Computed values

epsilon-Ag₃Sn (Pmmn) (+4.5% shear strain between [010] and [001]) was studied in r²SCAN, where its mean nearest-neighbour (NN) spacing equals 2.912 Å, its shortest bond length from Ag to its first coordination sphere equals 2.899 Å and its maximum first-shell bond length around silver equals 3.121 Å.